Computed values

* interstitial H near the interface of amorphous SiO2 on β-Ga2O3(010), 5.3 Å into the β-Ga2O3 from interface 2, bonded to 1 O at charge +1, bonded to 1 O at charge -1: HSE06 hybrid DFT (remark: one site in one model; the H stays a proton, with its electrons on the stack's own atoms; this method missed its lab check) transition level above valence band of β-Ga2O3 (+1/-1) 4.19 eV, transition level below conduction band of β-Ga2O3 (+1/-1) 0.01 eV, transition level above valence band of amorphous SiO2 (+1/-1) 4.02 eV, transition level below conduction band of amorphous SiO2 (+1/-1) 3.45 eV